DFT results

## Li2Nb4O11 (C2/m), under 3 GPa pressure
HSE06 results
calculated lowest direct bandgap: 4.114 eV

## CuAlTi2O6 (R3)
GW (G0W0@PBEsol) results
calculated lowest direct bandgap: 1.959 eV